Calculated properties

Within AM05, a neutral As vacancy in HfRhAs [Pnma] (24-atom cell, from the pure elements) (remark: doubtful: it includes the strain energy of another functional's geometry) is found to have a formation energy E_f of 3.69 eV.

A neutral Sr-site vacancy (V_Sr) (4-fold site) in orthorhombic Cu3Sr5 [Fmmm, #69] (32-atom cell, Cu-rich) was studied in r²SCAN, where its formation energy E_f equals 0.44 eV.

A neutral Zn-site vacancy (V_Zn) (site 3 of 4) in trigonal ordered Hf0.25Ti0.75Zn2 [P3m1, #156] (36-atom cell, from the pure elements) was studied in vdW-DF2 (remark: doubtful: it includes the strain energy of another functional's geometry), where its formation energy E_f equals 0.52 eV.

Within r2SCAN-L, a neutral Sn antisite on the Bi site (Sn_Bi) in tetragonal BiSnLa6 [P4/mmm, #123] (32-atom cell, from the pure elements) (remark: doubtful: it includes the strain energy of another functional's geometry) is found to have a formation energy E_f of 0.15 eV.